{"compound": "RbHS", "space_group": "P2_1/m, no. 11", "method": "r2SCAN meta-GGA", "avg. NN distance at the Rb site (10 neighbors) [Å]": 3.368}